When In2AlGaS4 [C2] is calculated with DFT-PBEsol (remark: doubtful), the mean clamped-ion dielectric constant is 9.914 and the directionally averaged long-wavelength refractive index is 3.149.
When monoclinic CsKAuP [P2$_1$/m] is calculated with DFT-PBEsol (remark: doubtful), the mean clamped-ion dielectric constant is 7.308 and the directionally averaged long-wavelength refractive index is 2.703.
When monoclinic RbPS$_2$ [Cc] is calculated with DFT-PBEsol, the mean clamped-ion dielectric constant is 4.370 and the directionally averaged long-wavelength refractive index is 2.090.
We ran DFT-PBEsol on rhombohedral Mg$_4$S$_3$O$_5$ [R3] and found that its mean clamped-ion dielectric constant is 4.786, its directionally averaged long-wavelength refractive index is 2.188 and its signed birefringence (n$_ε$ − n$_ω$) is 0.000.
We ran DFT-PBEsol on tetragonal AuGaS$_2$ [I$\bar{4}$2m] and found that its mean clamped-ion dielectric constant is 7.000, its directionally averaged long-wavelength refractive index is 2.646 and its signed birefringence (n$_ε$ − n$_ω$) is -0.111.
We ran r²SCAN+D3(BJ) on monoclinic Br$_2$ICl [C2/m] and found that its mean clamped-ion dielectric constant is 6.258 and its directionally averaged long-wavelength refractive index is 2.502.
When orthorhombic Mg$_2$SiO$_4$ [Cmc2$_1$] (-1.2% biaxial strain in the (001) plane) is calculated with r²SCAN+D3(BJ), the mean clamped-ion dielectric constant is 3.070 and the directionally averaged long-wavelength refractive index is 1.752. Measurements on unstrained Mg2SiO4 (olivine) find a refractive index of 1.651 (at 589 nm, mean index).
When rhombohedral SrAlInSnO$_6$ [R3] is calculated with DFT-PBEsol, the mean clamped-ion dielectric constant is 4.305, the directionally averaged long-wavelength refractive index is 2.075 and the signed birefringence (n$_ε$ − n$_ω$) is -0.017.
When Al5P2As3 [I-4m2] (+2% biaxial strain in the (110) plane, other dimensions held) is calculated with r²SCAN+D3(BJ)-ATM, the mean clamped-ion dielectric constant is 7.973 and the directionally averaged long-wavelength refractive index is 2.824.
We ran DFT-r2SCAN on orthorhombic ZnSiN$_2$ [Pna2$_1$] and found that its mean clamped-ion dielectric constant is 4.793 and its directionally averaged long-wavelength refractive index is 2.189. Experimentally, ZnSiN2 (Pna21) has a refractive index of 2.179 (film, at 676.4 nm, in the basal plane, TE min guided mode, assumed to be n_x).
We ran r²SCAN+D3(BJ) on rhombohedral AgNa$_2$LaI$_6$ [R3] and found that its mean clamped-ion dielectric constant is 3.971, its directionally averaged long-wavelength refractive index is 1.993 and its signed birefringence (n$_ε$ − n$_ω$) is 0.021.
We ran DFT-r2SCAN on orthorhombic Na$_2$HgBr$_3$Cl [Amm2] and found that its mean clamped-ion dielectric constant is 3.196 and its directionally averaged long-wavelength refractive index is 1.788.
We ran DFT-PBEsol on monoclinic MgZnO$_2$ [Cm] and found that its mean clamped-ion dielectric constant is 3.842 and its directionally averaged long-wavelength refractive index is 1.960.
When monoclinic Al$_3$GaP$_2$Sb$_2$ [Pm] is calculated with DFT-PBEsol (remark: doubtful), the mean clamped-ion dielectric constant is 11.20 and the directionally averaged long-wavelength refractive index is 3.347.
When tetragonal LiCd$_2$AlS$_4$ [I$\bar{4}$2m] is calculated with AK13, the mean clamped-ion dielectric constant is 4.058, the directionally averaged long-wavelength refractive index is 2.014 and the signed birefringence (n$_ε$ − n$_ω$) is 0.016.
We ran DFT-PBEsol on Cs2SiS3 [C2/m] and found that its mean clamped-ion dielectric constant is 3.628 and its directionally averaged long-wavelength refractive index is 1.905.
We ran DFT-PBEsol on RbNaAuBi [Ama2] (remark: doubtful) and found that its mean clamped-ion dielectric constant is 11.87 and its directionally averaged long-wavelength refractive index is 3.445.
When rhombohedral KPt$_2$Se$_3$ [R$\bar{3}$m] is calculated with AK13, the mean clamped-ion dielectric constant is 7.653 and the directionally averaged long-wavelength refractive index is 2.766.
We ran DFT-r2SCAN on spinel CdIn$_2$O$_4$ and found that its mean clamped-ion dielectric constant is 4.376, its directionally averaged long-wavelength refractive index is 2.092 and its signed birefringence (n$_ε$ − n$_ω$) is 0.000.
When GaPOSeS2 [P1] is calculated with r²SCAN+D3(BJ), the mean clamped-ion dielectric constant is 4.707 and the directionally averaged long-wavelength refractive index is 2.170.
We ran DFT-PBEsol on tetragonal Cs$_2$H$_2$S [I4/mmm] and found that its mean clamped-ion dielectric constant is 3.948, its directionally averaged long-wavelength refractive index is 1.987 and its signed birefringence (n$_ε$ − n$_ω$) is 0.084.
We ran DFT-PBEsol on Ba3TiSn2O9 [P-3m1] and found that its mean clamped-ion dielectric constant is 5.160, its directionally averaged long-wavelength refractive index is 2.272 and its signed birefringence (n$_ε$ − n$_ω$) is -0.009.
When monoclinic LuNbO$_4$ [P2/c] is calculated with EV93, the mean clamped-ion dielectric constant is 4.849 and the directionally averaged long-wavelength refractive index is 2.202.
We ran SOGGA on orthorhombic Li$_2$GeSiS$_4$ [Fmm2] and found that its mean clamped-ion dielectric constant is 6.842 and its directionally averaged long-wavelength refractive index is 2.616.